Task: estimate the r²SCAN result for TlFe2S3 (thallium iron sulfide) (space group P21/m).
Answer: average spin moment per Fe atom including induced moments 3.67 μ_B

Task: estimate the r²SCAN result for AgCrHfS4 (silver chromium hafnium sulfide) (space group Cm).
Answer: average spin moment per Cr atom including induced moments 3 μ_B

Task: estimate the r²SCAN result for LiBa3TcO6 (lithium barium technetium oxide) (space group C2/c).
Answer: average spin moment per Tc atom including induced moments 2 μ_B

Q: What does r²SCAN+U+rVV10 give for MnZrCl6 (manganese zirconium chloride) (space group R-3)?
A: The average spin moment per Mn atom including induced moments is 5 μ_B.

Task: estimate the r²SCAN+U+rVV10 result for K2VBr4Cl2 (space group C2/m).
Answer: average spin moment per V atom including induced moments 1 μ_B

Task: estimate the r²SCAN result for intermetallic Ti2VPt (space group P4/mmm) (remark: With all its spins parallel, the crystal lies 43 meV per spin above this order in r2SCAN, which is far more than in the model. So its spins don't follow the model, and none of these values can be relied on).
Answer: average spin moment per V atom including induced moments 1.14 μ_B

Q: What does r²SCAN give for Sr3Fe2SnO9 (strontium iron tin oxide) (space group P-3m1)?
A: The average spin moment per Fe atom including induced moments is 3.98 μ_B.

Q: What does r²SCAN give for NbRu (space group P4/mmm)?
A: The average spin moment per Ru atom including induced moments is 0.42 μ_B.